DFT results

Compound & Case & Functional & Remark & Result \\
\hline
O vacancy near the amorphous HfO$_{2}$/amorphous Al$_{2}$O$_{3}$ interface & 3.0 Å into the amorphous HfO2 from interface 2, at a site bonded to 2 Hf & r²SCAN & one site in one model; a lower structure may be missing; the same calculation in HSE06 missed its lab check & U_eff (q = +1) 0.48 eV \\
β-phase ZrF$_{4}$(100) & reaction Zr* + 4 F* + 2 HI(g) → Zr vacancy + ZrF2I2(g) + 2 HF(g) at a top Zr atom (originally bonded to 6 F), 1.54 nm² cell & ωB97M-V//r2SCAN+rVV10 & r2SCAN+rVV10 missed its lab check on which materials etch & overall reaction energy per removed atom 4.20 eV \\